First-principles data

Compound  Symmetry  Method  Remark  Electron effective mass [m_0]
Ag2HCl  R-3m  DFT (PBEsol)  doubtful: the gap is so narrow that the bands may be inverted  0.06
Nb₂Mo₂O₁₁  R3̄m  PBE+D3(BJ)  -  0.68